DFT results

According to r²SCAN+rVV10//rev-vdW-DF2, the bond-breaking step Si2H6* → SiH3SiH2* + H* on fluorine-precovered molybdenum (110), 10.7 F nm⁻² (A = 1.12 nm²) (remark: not checked against measurements; the layer rearranges into a higher form than its reference, and a lower one may exist; an adsorbed state may be short-lived; it may split as it lands; the layer has a lower arrangement that the search missed) has a reaction energy E_rxn, non-interacting separate adsorbates of -2.10 eV.

At the HSE06 on r²SCAN+rVV10 geometries level, antipolar orthorhombic (Pbca) ZrO2 with Y on 12.5% of the cation sites and Ta on 12.5% of the cation sites (stress-free, one quasi-random Zr24Y4Ta4O64 cell) (remark: not checked against measurements) shows a calculated energy band gap (counting any defect levels) of 5.07 eV.

At the ωB97M-V//ωB97X-D3(BJ) level, gaseous SnCl(NH2)3 (name: triamidochlorotin) shows a nitrogen 2p content of the orbital vacated by vertical electron removal of 84 %, a chlorine 3p content of the orbital vacated by vertical electron removal of 10 % and a r_rms of the orbital vacated on vertical ionisation of 1.6 Å.

According to r²SCAN+rVV10, tricarbonyl(trimethylenemethane)ruthenium adsorbed on a full inhibitor layer of trimethoxy(propyl)silane (bound by Si(nPr)(OMe)3 → SiC5H13O2* + CH3O*; 1.7 per nm²) on clean TiN(100) (supercell area of 1.78 nm²) (remark: not checked against measurements; its electronic state is in doubt) has an adsorption energy for molecular (undissociated) adsorption, negative if favorable of -0.51 eV.

At the r²SCAN level, a freestanding (110) thin film (t = 0.64 nm) of cubic IrAl (Pm-3m) (3 monolayers, 300 K, transport along [1-10]) (remark: not checked against measurements) shows a conductance per unit width in the ballistic limit of 6.94 G₀/nm, an area-specific ballistic conductance G_bal/A of 0.847 ×10¹⁵ S/m², a specific ballistic conductance (G/A) divided by its bulk value of 2.77 and a bulk-normalized conductivity (CRTA, same τ as bulk) of 2.14.

According to transition-state theory on RPBE//r²SCAN+rVV10, the reaction N-H* + SiH3(NMe2) → N-SiH3* + HNMe2 (first ligand exchange) on β-Si3N4(0001) with respective NH2 and NH surface densities of 6.0 and 6.0 nm⁻² (simulation cell of area 1.50 nm²) (remark: r2SCAN+rVV10 missed its lab check on barriers) has a log_10 r for barrier crossing from the gas phase (r in s⁻¹ per unoccupied site, p = 1 Torr, T = 100 °C) of -21.5, a log_10 r for barrier crossing from the gas phase (r in s⁻¹ per unoccupied site, p = 1 Torr, T = 200 °C) of -16.9, a log_10 r for barrier crossing from the gas phase (r in s⁻¹ per unoccupied site, p = 1 Torr, T = 300 °C) of -13.9 and a log_10 r for barrier crossing from the gas phase (r in s⁻¹ per unoccupied site, p = 1 Torr, T = 400 °C) of -11.7.

According to DD-PBE0 on HSE06 geometries, the point defect C_i in monoclinic ZrO2 (charge +3, spin 1/2, about C1 symmetry, nucleus: O with 4 Zr at 2.12 to 2.27 Å, 3.02 Å from the atom with the most spin) (remark: this charge is never the stable one) has an isotropic ¹⁷O hyperfine constant A_iso of -5.45 MHz, an axial component of the ¹⁷O hyperfine tensor, (A∥ − A_iso)/2 of -3.02 MHz, a ¹⁷O C_Q of -0.77 MHz and a net spin within the atom's Voronoi cell of 0.020 electrons.

At the r²SCAN level, the point defect Cu_Li in ferroelectric LiTaO3 (R3c) (remark: the spin is unsure) shows a Cu site-projected magnetic moment inside the PAW augmentation sphere, defect charge +2 of 0.94 μ_B and a Cu site-projected magnetic moment inside the PAW augmentation sphere, defect charge +1 of 0.68 μ_B.

At the r²SCAN level, an In atom (bonded to 6 O; to 5 O without the defect; 2.53 Å from the defect) at interstitial H (charge -1; as a hydroxyl; nearest metals In at 2.4 Å, In at 2.5 Å, Zn at 2.6 Å, Zn at 2.8 Å and Ga at 3.1 Å) in amorphous InGaZnO4 of low density (5.24 g/cm³) (remark: such values missed their lab check, which had only other elements; a learned potential made the glass; metals trap two of the electrons, and in HSE06 such forms are almost never as stable as charge +1; includes a lasting rearrangement of the glass) shows a ¹¹⁵In C_Q of -197 MHz and an asymmetry η_Q of the quadrupole coupling tensor of 0.62.

At the harmonic transition-state theory on rev-vdW-DF2 level, the reaction Rh(C2H4)2(Cp)* + H* → Rh(C2H4)2* + CpH* on Rh(111) precovered with 5.1 H per nm² (A = 1.57 nm²) (remark: this method missed its lab check on clean surfaces' barriers; the barrier may be too low, as DFT didn't follow the whole path; DFT didn't follow the whole path; may be too fast, as any rise to the separated fragments isn't counted) shows a log10 of the forward rate constant in s⁻¹ at 200 °C, per site at unit coverages of 2.3, a log10 of the forward rate constant in s⁻¹ at 300 °C, per site at unit coverages of 4.2 and a log10 of the forward rate constant in s⁻¹ at 400 °C, per site at unit coverages of 5.6.

At the r²SCAN on HSE06 geometries level, the point defect C_Al in 2H-AlN (charge -2, spin 1/2, about Cs symmetry, nucleus: N with 1 C at 1.53 Å and 3 Al at 1.88 to 1.95 Å, 1.53 Å from the atom with the most spin, mean of 2 alike) (remark: this charge is never the stable one; in a test radical the isotropic part was over 25% off the all-electron value) shows an isotropic part of the nitrogen-14 hyperfine tensor of 6.09 MHz and a ¹⁴N anisotropic hyperfine constant b (A∥ = a + 2b) of 3.15 MHz.

According to PBEsol, Al-substituted rutile TiO2 with interstitial hydrogen (8-f.u. supercell, 1 Al_Ti, 1 H_i) (pseudomorphic (110) film on RuO2, lowest-energy arrangement identified, space group P1, parent rutile axes, a ≤ b) (remark: not checked against measurements; the cell is polar, so this may be a frozen ferroelectric's response; undoped rutile TiO2 comes out much too soft; includes local shifts around the defects) has an ionic dipole moment per unit volume from formal charges of 25.7 μC cm⁻².